{"compound": "monoclinic zirconia", "system": "Sc-for-Zr substitution (Sc_Zr), charge 0, spin 1/2, about C1 symmetry, nucleus: Zr with 7 O at 2.05 to 2.26 Å, 2.26 Å from the atom with the most spin", "method": "HSE06", "remark": "a lower, rearranged state exists; the isotropic part is numerically unsure by about 3 MHz; the isotropic part lacks core polarization", "principal ⁹¹Zr hyperfine value (smallest in size) [MHz]": 7.58, "principal ⁹¹Zr hyperfine value (middle in size) [MHz]": 8.27, "principal ⁹¹Zr hyperfine value (largest in size) [MHz]": 9.48}